Calculated properties

[r2SCAN] Co5NiAl6 in P2/m, In substituting for Al (site 3 of 3), 1 in 18: average DOS within approximately ±0.4 eV of the Fermi level = 0.522 states/eV per atom
[HSE06] tetragonal NbCoAl5 in P4/mmm, Ir substituting for Co, sublattice concentration 1/4: average DOS within approximately ±0.4 eV of the Fermi level = 0.370 states/eV per atom
[HSE06] triclinic Ta8Nb5 in P-1: average DOS within approximately ±0.4 eV of the Fermi level = 1.071 states/eV per atom
[HSE06] trigonal Hf2VC3 in P-3m1: average DOS within approximately ±0.4 eV of the Fermi level = 0.241 states/eV per atom
[HSE06] MgRuAs in P4/nmm: average DOS within approximately ±0.4 eV of the Fermi level = 0.391 states/eV per atom
[rev-vdW-DF2] trigonal Pt2Al3 in P-3m1, vanadium substituting for Pt, sublattice concentration 1/18: average DOS within approximately ±0.4 eV of the Fermi level = 0.262 states/eV per atom, spin polarization P close to the Fermi level = 4.43 %, total spin moment m_s of the cell = 3.133 μB, largest on-site spin moment = 2.123 μB
[LDA] tetragonal MgFeIr2 in P4/mmm: average DOS within approximately ±0.4 eV of the Fermi level = 0.934 states/eV per atom, largest on-site spin moment = 1.948 μB
[r2SCAN] tetragonal LaRhCoAs2 in P4/nmm, Ga substituting for As (5-fold site), 12.5% Ga-doped: average DOS within approximately ±0.4 eV of the Fermi level = 0.503 states/eV per atom
[OFR2] orthorhombic TaNb2MoS8 in Pmm2, neutral vacant S site (site 1 of 4), 24 atoms per supercell (remark: doubtful: the average over energy may be far from the value at the Fermi level itself, and can even change the other way): average DOS within approximately ±0.4 eV of the Fermi level = 0.528 states/eV per atom
[HSE06] Sr2Pd4P3Sb in P-4m2, Cd substituting for Sb, 1 in 4: average DOS within approximately ±0.4 eV of the Fermi level = 0.389 states/eV per atom
[TM] HfCoSi in P4/nmm, neutral Si interstitial, 24-atom cell: average DOS within approximately ±0.4 eV of the Fermi level = 0.542 states/eV per atom
[LDA] tetragonal Nb14MoIn in P4/mmm, Ta substituting for Nb (site 2 of 5), sublattice concentration 1/28: average DOS within approximately ±0.4 eV of the Fermi level = 1.088 states/eV per atom